| Formula | Symmetry | Case | Theory | Remark | Binding energy of an extra potassium atom to the host lattice [eV] |
|---|---|---|---|---|---|
| polar orthorhombic O2Zr | - | K interstitial | r²SCAN | for that concentration alone, with the framework broken | -4.32 |
| Fe3Al2Si3 | P-1 | interstitial K | r²SCAN | with one Al atom pushed out of its site, with the framework broken | -7.55 |